DFT (PBE) gives scandium lutetium tantalum oxide (ScLuTa₂O₈) (space group P2) (+1.5% axial strain in the [001] direction) (remark: doubtful) an electron effective mass of 2.20 m_e.